Relaxed structures from a DFT study of an O vacancy near the interface of orthorhombic Hf0.5Zr0.5O2(100) on amorphous Al2O3

They can include metastable forms and reference structures, such as a clean host or a free molecule. Learned potentials proposed many of the starting structures, and made any amorphous part.

A periodic cell (Al108Hf50O361Zr50, charge +2), relaxed in HSE06:
569
Lattice="11.3553 11.343 0 -11.2586 11.343 0 0 0 24.4208" pbc="T T T"
O -4.141 15.302 0.049
O 7.169 15.304 0.041
O -7.689 8.174 0.114
O 3.626 8.174 0.128
O -3.784 8.691 0.115
O 7.528 8.689 0.12
O -6.82 10.78 0.093
O 4.488 10.779 0.098
O -5.044 12.935 0.1
O 6.265 12.936 0.094
O 1.392 3.392 0.181
O -2.673 6.11 0.172
O 1.435 14.738 0.161
O -6.547 15.841 0.249
O 4.758 15.837 0.233
O -2.627 17.455 0.177
O -1.228 10.076 0.39
O 10.077 10.073 0.389
O -0.163 6.461 0.526
O -9.494 10.986 0.518
O 1.817 10.988 0.523
O -2.261 13.53 0.495
O 9.049 13.533 0.499
O -0.117 17.804 0.517
Zr -4.882 11.095 0.927
Zr 6.425 11.101 0.932
Zr 4.201 17.727 1.048
Zr -2.43 4.25 1.141
Zr 4.151 6.383 1.061
Zr -9.336 12.975 1.13
Zr 1.972 12.984 1.12
Zr -2.382 15.592 1.139
Zr -0.195 8.319 1.224
Zr -0.149 19.659 1.22
Hf 1.084 5.067 1.419
Hf 1.132 16.411 1.405
Hf -3.746 7.216 1.5
Hf -8.053 9.731 1.454
Hf 3.254 9.735 1.466
Hf -1.38 11.962 1.54
Hf 9.929 11.964 1.544
Hf -5.711 14.377 1.466
Hf 5.598 14.385 1.457
Hf -3.703 18.562 1.51
O -7.474 13.174 1.818
O 3.837 13.171 1.805
O -3.145 10.97 1.968
O 8.165 10.967 1.968
O -0.654 4.063 2.088
O 1.545 8.611 2.081
O -0.6 15.398 2.072
O 1.589 19.959 2.073
O -5.374 6.2 2.24
O 5.914 6.237 2.289
O -1.846 7.927 2.419
O -1.8 19.274 2.426
O 0.424 1.151 2.487
O 2.805 5.651 2.526
O -6.212 10.218 2.461
O 5.097 10.22 2.469
O 0.474 12.492 2.481
O 2.848 16.997 2.519
O -3.945 14.762 2.557
O 7.364 14.766 2.556
O -7.446 8.01 2.735
O -5.2 12.566 2.715
O 6.114 12.57 2.706
O 1.635 3.412 2.804
O -2.932 5.676 2.801
O 3.861 8.011 2.767
O 1.69 14.749 2.775
O -2.889 17.018 2.799
O -0.739 10.294 2.873
O -0.69 21.64 2.871
O 0.396 6.418 3.11
O -4.193 8.555 3.102
O 7.115 8.566 3.114
O -8.65 10.959 3.114
O 2.66 10.958 3.12
O 0.434 17.769 3.097
O -1.846 13.126 3.204
O 9.459 13.128 3.211
O -6.365 15.314 3.217
O 4.942 15.304 3.209
Zr -2.501 9.654 3.697
Zr 8.809 9.669 3.7
Zr -6.904 11.974 3.718
Zr 4.405 11.991 3.712
Zr -0.152 2.899 3.775
Zr 2.117 7.431 3.791
Zr -0.089 14.234 3.752
Zr 2.166 18.78 3.78
Zr -4.708 5.14 3.854
Zr -4.651 16.47 3.86
Hf 3.087 4.09 4.113
Hf -1.412 6.372 4.072
Hf -5.969 8.654 4.078
Hf 5.346 8.659 4.095
Hf -10.493 10.903 4.095
Hf 0.815 10.903 4.09
Hf -3.681 13.175 4.06
Hf 7.62 13.205 4.061
Hf 3.134 15.44 4.102
Hf -1.367 17.74 4.061
O -3.55 11.117 4.64
O 7.753 11.137 4.638
O 3.253 13.38 4.629
O -1.223 15.699 4.646
O -1.261 4.352 4.686
O -5.836 6.628 4.71
O 0.992 8.877 4.671
O -8.025 13.384 4.655
O 1.013 20.213 4.66
O 5.548 6.636 4.816
O 0.177 1.292 5.124
O 2.46 5.833 5.132
O -2.057 8.108 5.091
O -6.592 10.391 5.115
O 4.713 10.401 5.121
O 0.227 12.634 5.116
O 2.477 17.182 5.123
O -2.033 19.458 5.093
O -4.29 14.864 5.17
O 7.009 14.892 5.178
O 1.345 3.554 5.428
O -3.186 5.837 5.387
O -7.734 8.131 5.382
O 3.593 8.123 5.413
O -0.896 10.373 5.45
O -5.424 12.628 5.386
O 5.875 12.659 5.369
O 1.378 14.906 5.396
O -3.167 17.18 5.39
O -0.861 21.724 5.445
O -0.139 6.588 5.816
O -4.651 8.864 5.8
O 6.655 8.894 5.817
O -9.183 11.107 5.827
O 2.117 11.108 5.831
O -2.372 13.373 5.812
O 8.919 13.392 5.824
O -6.849 15.67 5.85
O 4.414 15.663 5.833
O -0.121 17.926 5.809
Zr -2.435 15.42 6.338
Zr -2.54 4.092 6.412
Zr 4.252 6.373 6.423
Zr -0.273 8.635 6.401
Zr -4.767 10.885 6.39
Zr 6.549 10.935 6.367
Zr -9.29 13.131 6.405
Zr 2.007 13.154 6.391
Zr 4.294 17.72 6.402
Zr -0.236 19.981 6.399
Hf 0.979 5.15 6.727
Hf -3.522 7.424 6.713
Hf -8.029 9.702 6.737
Hf 3.258 9.723 6.723
Hf -1.249 11.959 6.721
Hf 10.049 11.974 6.719
Hf -5.761 14.189 6.716
Hf 5.563 14.242 6.73
Hf 1.035 16.5 6.713
Hf -3.495 18.782 6.72
O -0.711 4.021 7.339
O -5.21 6.28 7.26
O 1.572 8.597 7.316
O -2.966 10.843 7.335
O 8.333 10.87 7.326
O -7.462 13.105 7.335
O 3.838 13.094 7.299
O -0.64 15.315 7.291
O 1.594 19.953 7.309
O 6.048 6.362 7.532
O 0.47 1.127 7.729
O 2.751 5.678 7.701
O 0.528 12.466 7.726
O -3.951 14.74 7.718
O 7.322 14.775 7.748
O 2.794 17.027 7.71
O -1.755 7.953 7.766
O -6.241 10.216 7.793
O 5.066 10.255 7.801
O -1.748 19.308 7.759
O -2.735 16.979 7.919
O -2.835 5.676 8.001
O -7.394 7.968 8.003
O 3.954 7.962 8.047
O -0.62 10.19 8.043
O 6.2 12.527 8.036
O -0.598 21.553 8.033
O 1.632 3.399 8.073
O -5.1 12.506 8.057
O 1.681 14.748 8.053
O 7.176 8.583 8.446
O 0.439 17.654 8.442
O 0.422 6.309 8.478
O -4.111 8.527 8.454
O -8.598 10.834 8.496
O 2.722 10.831 8.498
O -1.822 13.104 8.486
O 9.475 13.144 8.488
O 4.964 15.336 8.488
O -6.303 15.382 8.496
Zr -4.449 16.31 8.894
Zr -4.665 5.168 9.007
Zr 2.155 7.38 9.002
Zr 4.432 12.02 9.036
Zr -0.123 14.21 9.044
Zr 2.192 18.739 9.008
Zr -0.173 2.867 9.053
Zr -2.419 9.69 9.075
Zr 8.868 9.732 9.076
Zr -6.844 11.912 9.061
Hf 5.378 8.837 9.32
Hf -10.461 10.811 9.297
Hf 0.861 10.811 9.307
Hf -1.345 17.738 9.343
Hf 3.14 3.979 9.364
Hf -1.401 6.382 9.366
Hf -5.898 8.568 9.407
Hf -3.593 13.096 9.441
Hf 7.672 13.196 9.416
Hf 3.162 15.376 9.365
O -5.915 6.534 9.833
O 0.993 20.151 9.928
O 1.054 8.808 9.98
O -3.557 11.124 10.008
O 7.71 11.174 9.974
O -8.005 13.32 9.982
O 3.25 13.351 9.96
O -1.218 15.712 9.978
O -1.147 4.38 10.088
O 2.607 5.753 10.22
O 2.506 17.088 10.242
O 0.233 1.199 10.29
O 0.282 12.533 10.281
O -4.173 14.856 10.315
O 7.111 14.942 10.325
O -1.977 8.107 10.419
O -1.965 19.453 10.405
O -3.217 5.883 10.549
O -6.544 10.321 10.505
O 4.728 10.412 10.481
O -3.288 17.23 10.452
O 3.803 7.966 10.631
O -0.954 10.415 10.636
O 10.315 10.437 10.63
O 1.358 3.499 10.742
O -7.767 8.059 10.661
O -5.491 12.657 10.742
O 5.805 12.72 10.733
O 1.34 14.838 10.721
O 6.75 8.91 10.947
O -4.518 8.875 11.017
O -0.167 6.611 11.193
O -9.176 10.924 11.19
O 2.145 10.936 11.204
O -2.33 13.338 11.177
O 8.948 13.36 11.173
O -6.799 15.606 11.211
O 4.425 15.578 11.239
O -0.152 17.942 11.169
Zr -9.377 12.89 11.541
Zr 1.913 12.911 11.537
Zr -2.634 15.489 11.638
Zr 4.156 17.621 11.643
Zr -2.722 4.151 11.666
Zr -0.235 8.74 11.666
Zr -4.794 10.827 11.731
Zr 6.516 10.871 11.707
Zr -0.2 20.097 11.652
Zr 3.962 6.191 11.782
Hf 0.656 4.975 11.925
Hf 0.842 16.399 11.91
Hf -3.415 18.764 11.901
Hf -3.429 7.408 11.977
Hf -7.916 9.527 12.122
Hf 3.372 9.496 12.087
O 5.848 6.815 12.169
Hf -1.248 11.931 12.205
Hf 10.049 11.947 12.19
Hf -5.934 14.031 12.239
O -5.404 6.832 12.349
Hf 5.343 14.068 12.262
O -0.936 4.081 12.745
O 2.216 5.901 12.744
O -2.857 10.668 12.729
O 8.424 10.671 12.699
O -0.828 15.456 12.652
O 2.405 17.269 12.729
O 1.533 8.509 12.776
O -7.853 13.328 12.786
O 3.441 13.319 12.784
O 1.549 19.873 12.784
O 0.381 1.641 12.924
O 0.43 12.978 12.933
O -4.156 14.696 12.946
O 7.146 14.679 12.976
O -2.983 17.05 13.027
O -3.026 5.692 13.108
O -1.628 8.074 13.14
O 5.176 9.707 13.106
O -0.163 10.33 13.115
O -1.601 19.423 13.109
O -0.139 21.691 13.102
O -6.105 9.786 13.174
O -5.164 12.24 13.232
O 6.101 12.209 13.229
O 3.787 7.601 13.45
O -7.494 7.703 13.43
Al 5.601 7.798 13.823
O 7.353 8.242 13.751
O -3.926 8.255 13.833
O -1.881 1.906 13.946
O 1.318 3.86 13.928
Al -5.684 7.789 13.902
O -8.44 10.43 13.903
O 2.891 10.395 13.885
O -1.831 13.293 13.915
Al -0.304 14.32 13.949
O 1.396 15.221 13.898
Al -0.356 2.928 14.008
Al 2.155 18.5 14.049
Al 2.049 7.131 14.088
Al -2.65 9.5 14.105
Al 8.65 9.484 14.063
O 4.446 15.136 14.146
O -6.898 15.19 14.11
Al 2.858 2.913 14.207
Al 1.213 9.912 14.21
Al 2.915 14.253 14.203
Al 1.243 21.252 14.2
Al -3.342 14.053 14.357
Al 7.98 14.051 14.382
O 0.352 17.711 14.443
O 0.273 6.361 14.517
O 5.914 6.083 14.708
Al -3.586 17.083 14.698
Al -1.081 18.703 14.721
Al -3.635 5.723 14.769
O -5.388 6.071 14.8
Al -1.153 7.361 14.77
Al -4.873 11.668 14.868
Al 6.434 11.664 14.863
Al -7.11 9.94 15.028
Al 4.199 9.923 15.029
Al 4.456 5.202 15.199
Al 4.508 16.514 15.211
O 1.563 8.425 15.292
O -3.547 10.544 15.281
O 7.748 10.516 15.25
O 2.791 17.154 15.346
O 1.623 19.762 15.287
O -3.202 4.122 15.429
Al 0.931 4.942 15.438
O 2.722 5.807 15.355
O -1.289 9.062 15.409
O -3.165 15.488 15.377
Al 1.001 16.311 15.402
O -1.233 20.395 15.375
O -6.045 8.521 15.494
O 5.269 8.509 15.452
O 7.038 13.143 15.502
O -4.271 13.157 15.498
O -0.514 3.827 15.636
O -10.545 10.973 15.633
O 0.778 10.975 15.639
O -8.96 13.449 15.563
O 2.356 13.461 15.563
O -0.465 15.216 15.58
O -2.416 6.608 15.746
O -2.357 17.95 15.686
O -6.265 11.319 15.815
O 5.041 11.304 15.805
O -8.086 9.93 16.539
O 3.224 9.917 16.534
Al -9.636 12.244 16.528
Al 1.69 12.252 16.521
Al -0.303 9.975 16.592
Al -1.906 15.335 16.643
Al -0.263 21.304 16.578
Al -1.951 3.952 16.704
O 4.435 4.912 16.944
Al 8.191 10.289 16.95
Al -5.201 8.146 17.009
Al 6.105 8.139 16.976
Al 2.187 8.63 16.963
Al -3.11 10.3 16.977
O 4.472 16.234 16.959
Al 2.239 19.977 16.955
O 1.154 5.223 17.244
Al -3.942 13.334 17.196
Al 7.355 13.321 17.204
O 1.197 16.58 17.218
O -2.254 2.299 17.327
O -3.466 8.626 17.342
O 7.84 8.613 17.307
O -2.192 13.676 17.268
O -4.676 6.456 17.436
O -1.506 10.909 17.443
O 9.787 10.881 17.428
O -4.624 17.795 17.394
Al 2.906 5.656 17.498
Al -6.99 11.001 17.505
Al 4.321 10.987 17.5
Al 2.95 17.001 17.492
Al -2.768 6.877 17.691
O 7.313 11.618 17.739
Al -2.72 18.219 17.656
O 0.428 1.352 17.776
O 3.078 7.377 17.771
O 0.698 9.169 17.812
O -3.967 11.643 17.763
O 0.503 12.723 17.759
O 3.121 18.721 17.774
O 0.742 20.508 17.803
O -5.977 9.42 17.93
O 5.335 9.406 17.913
O -8.491 11.983 17.86
O 2.823 11.97 17.858
O -4.828 14.574 17.884
O 6.473 14.565 17.895
Al -5.331 16.207 17.909
Al 5.966 16.201 17.918
O -2.329 5.075 18.004
O -2.291 16.425 17.969
Al -1.165 12.55 18.204
O -0.992 7.151 18.269
Al 10.118 12.494 18.275
O -0.951 18.494 18.251
Al 0.2 5.856 18.61
Al 0.242 17.197 18.592
O -6.216 11.641 19.009
O 5.089 11.614 19.017
Al -9.639 12.429 19.184
Al 1.672 12.42 19.182
O 3.099 5.346 19.311
Al 0.031 8.34 19.314
O 3.132 16.684 19.306
Al 0.071 19.679 19.3
O 1.207 7.006 19.488
Al 6.929 11.445 19.459
Al -4.386 11.45 19.475
O 1.24 18.343 19.485
Al -6.325 9.219 19.615
Al 4.995 9.225 19.605
O -3.339 6.806 19.728
O 1.703 14.179 19.75
O -5.413 16.288 19.674
O 5.884 16.282 19.681
O -3.297 18.145 19.722
O -1.12 2.13 19.801
O 1.661 2.845 19.752
O -0.468 4.743 19.794
Al 3.048 7.249 19.768
O -8.102 9.199 19.841
O 3.215 9.204 19.837
O -1.092 13.446 19.771
O -0.433 16.07 19.763
Al 3.086 18.587 19.763
O -6.332 7.479 19.87
O 4.982 7.486 19.872
Al -2.279 5.139 19.969
O -10.794 11.183 19.99
O 0.513 11.179 19.987
O -2.518 11.509 20.045
O 8.844 11.534 19.958
Al -2.24 16.481 19.953
O -1.485 8.903 20.149
O -1.446 20.244 20.139
Al 3.083 15.216 20.245
O -3.21 3.707 20.323
Al 3.037 3.881 20.254
Al -5.017 6.459 20.347
O -6.827 14.178 20.336
O 4.48 14.165 20.326
O -3.158 15.042 20.313
Al 0.076 3.211 20.427
Al 6.29 6.461 20.355
O -4.912 10.015 20.361
O 6.42 10.012 20.357
Al -6.837 12.423 20.448
Al 4.467 12.412 20.448
O -4.475 12.978 20.366
O 6.854 12.966 20.357
Al 0.106 14.537 20.405
O -8.516 11.887 20.517
O 2.79 11.883 20.517
Al -5.005 14.726 20.474
Al 6.303 14.717 20.469
Al -2.685 13.313 20.641
Al 8.638 13.332 20.638
Al -9.265 10.238 20.75
Al -1.079 10.596 20.668
Al 10.241 10.584 20.665
Al 2.046 10.234 20.753
O 0.819 8.936 20.979
O 0.853 20.285 20.973
Al -2.412 7.698 21.149
Al -2.366 19.037 21.144
O -1.998 5.998 21.576
O -1.951 17.336 21.565
O 3.03 7.174 21.815
O 3.069 18.516 21.807
O 2.5 4.295 21.946
O 2.546 15.631 21.937
O -3.57 8.713 22.046
O 7.735 8.705 22.049
O -6.271 11.642 21.968
O 5.038 11.634 21.965
O 0.208 2.763 22.135
O -4.901 6.261 22.084
Al -5.001 10.298 22.11
Al 6.309 10.291 22.11
O 0.242 14.099 22.116
O -4.861 17.605 22.095
O -5.048 14.873 22.289
O 6.257 14.866 22.283
Al 0.263 8.115 22.415
O -8.533 10.092 22.421
O 2.779 10.091 22.424
O -1.026 10.56 22.421
O 10.266 10.563 22.417
O -2.54 13.411 22.41
O 8.772 13.407 22.41
O 0.509 17.692 22.448
Al 0.313 19.45 22.409
O 0.462 6.357 22.456
O -6.019 8.892 22.563
O 5.292 8.89 22.571
Al 2.169 17.24 22.645
Al 2.122 5.904 22.654
Al -7.722 8.549 22.803
Al 3.588 8.55 22.814
Al 1.782 2.98 22.927
O -1.445 7.986 22.912
Al 1.82 14.315 22.908
O -1.397 19.324 22.903
Al -4.721 7.785 23.116
Al 6.588 7.782 23.128
Al -7.63 11.479 23.108
Al 3.681 11.477 23.111
Al -1.249 6.004 23.295
Al -1.205 17.345 23.289
Al -1.129 2.47 23.425
Al -2.464 9.579 23.408
Al 8.841 9.577 23.409
O -3.892 10.867 23.395
O 7.416 10.863 23.394
O -8.533 12.944 23.402
O 2.77 12.94 23.392
Al -3.989 13.846 23.381
Al -1.085 13.812 23.42
Al 7.319 13.846 23.376
Al -5.203 16.328 23.416
Al 6.104 16.328 23.406
O -1.267 4.228 23.784
O 0.81 8.939 23.838
Al 0.239 10.676 23.819
O -1.225 15.571 23.778
O 0.853 20.28 23.831
Al 0.282 22.017 23.817
O -0.168 1.088 24.229
O -0.117 12.434 24.227
O -5.375 6.685 24.343
O 2.431 5.829 24.381
O 5.942 6.68 24.365
O 2.48 17.171 24.372
